Computed values

r²SCAN predicts that Zn3Ga3Sn in P63/mmc has an absorption of a small sphere in water (400 to 700 nm) of 4.2 μm²/μm³ and an absorption of a small sphere in water (700 to 1350 nm) of 1.3 μm²/μm³.

r²SCAN predicts that Zr2Ta3Ir in P63/mmc, No. 194 has a bulk modulus of 187 GPa.

r²SCAN predicts that ScAgAuAl in F-43m, No. 216 has a unscreened plasma energy of free electrons of 4.96 eV, a lowest plasmon of 12.57 eV, a plasmonic quality −ε1/ε2 at 633 nm of 0.14, a sunlight absorbed by an opaque piece of 44 %, a daylight through a 10 nm film of 29 % and a mean interband ε2 from 800 to 2500 nm of 23.

r²SCAN+rVV10 predicts that RbAgPu2Se4 in Cmcm, No. 63 has a formation energy of -1.5 eV/atom.

r²SCAN predicts that Fe2Sb3Te in Pm, No. 6 has an electrons per atom (filled shells, Te 5s) of 1.8, a band centre from the Fermi level (filled shells, Te 5s) of -11.98 eV, an electrons per atom (filled shells, Te 5p) of 4.2 and a band centre from the Fermi level (filled shells, Te 5p) of -3.80 eV.

r²SCAN+U gives cubic LaCoO3 in Pm-3m a mean Bader basin volume (La) of 16.7 Å³, a mean Bader basin volume (Co) of 6.7 Å³ and a mean Bader basin volume (O) of 10.4 Å³.

r²SCAN predicts that La4Ag3Au in Pm, No. 6 has an absorption of a small sphere in water (400 to 700 nm) of 27 μm²/μm³ and an absorption of a small sphere in water (700 to 1350 nm) of 5.2 μm²/μm³.

r²SCAN predicts that La2Ni4AgP3 in P-4m2, No. 115 has a mean interband ε2 from 800 to 2500 nm of 24.

r²SCAN+rVV10 predicts that SrCa3Ni2 in C2/m, No. 12 has a volume of 30 Å³/atom.

r²SCAN gives Rb2CeAc2O6 in C2/m a mean Bader basin volume (Rb) of 27.8 Å³, a mean Bader basin volume (Ce) of 16.6 Å³, a mean Bader basin volume (Ac) of 23.5 Å³ and a mean Bader basin volume (O) of 18.6 Å³.

r²SCAN+rVV10 gives Sr6RhIr in Amm2, No. 38 an electrons per atom (filled shells, Rh 4d) of 9.1, a band centre from the Fermi level (filled shells, Rh 4d) of -1.56 eV, an electrons per atom (filled shells, Ir 5d) of 8.9 and a band centre from the Fermi level (filled shells, Ir 5d) of -1.70 eV.

r²SCAN predicts that Pd3Pt3In in P63/m has a resistivity times mean free path along worst axis of 13.8 ×10⁻¹⁶ Ω m² and a spin polarisation of current of 31 %.

r²SCAN gives SrCu2O2 in I41/amd, No. 141 an electron effective mass of 0.46 m_e.

r²SCAN predicts that CuMgZn2S4 in I-42m, No. 121 has a permittivity at 633 nm (ε1) of 3.2 and a permittivity at 633 nm (ε2) of 0.79.

HSE gives NaCuZrSe2S in Cmcm, No. 63 a computed least direct gap of 1.13 eV and a computed band gap with spin-orbit coupling of 1.03 eV.

r²SCAN+rVV10 gives MgHgTe2 in I-42d an electron effective mass of 0.14 m_e.

r²SCAN+U shifted to the HSE06 gap predicts that VOF2 in C2, No. 5 has a refractive index at long wavelengths of 1.83, an electronic permittivity of 3.35, a refractive index at 589 nm of 1.88, a birefringence at long wavelengths of 0.289, a birefringence at 589 nm of 0.331 and a Abbe number of 20.

r²SCAN+U predicts that Ca2LaMn4AmO12 in Pm, No. 6 has an electrons per atom (filled shells, Am 6d) of 1.2, a band centre from the Fermi level (filled shells, Am 6d) of -4.41 eV, an electrons per atom (filled shells, Am 5f) of 6.1, a band centre from the Fermi level (filled shells, Am 5f) of -0.96 eV, an electrons per atom (filled shells, O 2p) of 5.0 and a band centre from the Fermi level (filled shells, O 2p) of -3.77 eV.

r²SCAN gives Nd3CuSnS7 in P63 a bulk over shear modulus of 2.25, a longitudinal sound speed of 4.22 km/s, a transverse sound speed of 2.23 km/s, a mean sound speed of 2.49 km/s, a Debye temperature of 261 K and a minimum lattice thermal conductivity of 0.60 W/(m K).

r²SCAN gives ScRh5 in Cmmm a plasma frequency of 4.91 eV, a rms Fermi velocity of 3.54 ×10⁵ m/s, a resistivity times mean free path of 7.84 ×10⁻¹⁶ Ω m², a lowest plasma frequency of 3.70 eV, a highest plasma frequency of 5.45 eV and a resistivity times mean free path along best axis of 6.56 ×10⁻¹⁶ Ω m².

r²SCAN predicts that Ba2Pd2Cu15 in R-3m, No. 166 has a mean interband ε2 from 800 to 2500 nm of 42.

r²SCAN gives NiIr2Se4 in Fd-3m, No. 227 a magnetic moment of 0.0 μB/atom.

r²SCAN gives Pd5AlTe in P4/mmm, No. 123 an electrons per atom (filled shells, Pd 4d) of 9.3, a band centre from the Fermi level (filled shells, Pd 4d) of -3.33 eV, an electrons per atom (filled shells, Al 3p) of 1.9, a band centre from the Fermi level (filled shells, Al 3p) of -4.27 eV, an electrons per atom (filled shells, Te 5s) of 1.7 and a band centre from the Fermi level (filled shells, Te 5s) of -13.02 eV.

r²SCAN gives Y2Ni3Ga in P63/mmc, No. 194 an elastic constant (C11) of 208 GPa, an elastic constant (C12) of 57.1 GPa, an elastic constant (C13) of 77.0 GPa, an elastic constant (C33) of 207 GPa and an elastic constant (C44) of 38.7 GPa.

r²SCAN+rVV10 predicts that NbTeSe4 in C2/c, No. 15 has an absorption of a small sphere in water (400 to 700 nm) of 14 μm²/μm³ and an absorption of a small sphere in water (700 to 1350 nm) of 5.0 μm²/μm³.

r²SCAN gives Ba2Bi2O5 in P21/c, No. 14 a bulk modulus of 48 GPa.

r²SCAN gives Rb3Bi2ScSe6 in C2/m, No. 12 a r2SCAN gap without the coupling of 1.99 eV.

r²SCAN predicts that ScNiZn in P-62m, No. 189 (remark: metallic, and in good metals electrons carry most of the heat) has a bulk over shear modulus of 3.70, a longitudinal sound speed of 5.01 km/s, a transverse sound speed of 2.23 km/s, a mean sound speed of 2.52 km/s, a Debye temperature of 302 K and a minimum lattice thermal conductivity of 0.85 W/(m K).

r²SCAN gives BaPt2Zn in R-3m, No. 166 a field gradient Vzz (Ba) of -17.0 ×10²¹ V/m², a field gradient's asymmetry (Ba) of 0.00, a quadrupole coupling size (Ba) of 97.2 MHz, a highest NQR line (Ba) of 48.6 MHz, a field gradient Vzz (Zn) of 9.60 ×10²¹ V/m² and a field gradient's asymmetry (Zn) of 0.00.

r²SCAN gives Sr3YbIrO6 in R-3c, No. 167 a hole mass (in the ab plane) of 4.3 m_e and a hole mass (along c) of 7.8 m_e.

HSE gives szmikite (MnSO4·H2O) a computed band gap of 5.6 eV.

r²SCAN gives Li2NH in Pnma, No. 62 an electrons per atom (filled shells, N 2p) of 4.8, a band centre from the valence band top (filled shells, N 2p) of -2.03 eV, an electrons per atom (filled shells, H 1s) of 0.3 and a band centre from the valence band top (filled shells, H 1s) of -4.73 eV.